First-principles data

r2SCAN+rVV10 predicts that NH3 adsorbed on α-quartz SiO2(10-10) with 7.6 vicinal silanols per nm² (associative (non-dissociative) adsorption at 0.76 nm⁻²) has a shortest hydrogen bond donated by surface O-H groups, H···N distance of 1.54 angstrom and a maximum change in N–H bond length upon adsorption of 0.005 angstrom.
r2SCAN+rVV10 gives HF on Si(100)-(2×1) with each dimer atom capped by a single Br (associative (non-dissociative) adsorption at 0.85 nm⁻²) a F-H(ads)···Br hydrogen bond length (shortest, H···Br) of 2.23 angstrom and a maximum change in F–H bond length upon adsorption of 0.023 angstrom.